{"formula": "amorphous InGaZnO4 with a low mass density of 4.75 g cm⁻³", "case": "O atom (bonded to 2 In, 1 Ga and 1 Zn; 2.79 Å from the defect) at an O vacancy holding one H (charge +1; as H on metal; the missing O was bonded to 2 In, 1 Ga and 1 Zn; nearest metals Ga at 2.0 Å, In at 2.0 Å, In at 2.5 Å, Zn at 2.8 Å and Zn at 3.5 Å)", "xc": "r2SCAN", "remark": "such values missed their lab check; a learned potential made the glass; the sign means little, as η is near 1", "¹⁷O C_Q [MHz]": 3.46, "η_Q": 0.95}
{"formula": "diamond-cubic Ge", "sg": "Fd-3m", "case": "oxygen-silicon pair (O_i–Si_Ge), at the measured lattice, charge 0, atom: Ge with 1 O at 1.79 Å and 3 Ge at 2.42 Å, 1.8 Å from the defect", "xc": "HSE06 ΔSCF on r2SCAN geometries", "remark": "such values missed their lab check; one k-point can split like atoms by about 0.3 eV; it made Ge-O's shifts about four times too small", "Ge 2p binding energy shift with respect to the pristine bulk [eV]": 0.37}